Calculated properties

ordered Sb<sub>2</sub>Se<sub>1.5</sub>Te<sub>1.5</sub> [Pm, monoclinic]; PBE+D3(BJ); lattice constant a 11.69 Å; lattice constant b 4.110 Å; lattice constant c 12.19 Å; density 6.278 g/cm³; mean distance to the nearest neighbour 2.774 Å; β of the conventional cell 90.97 °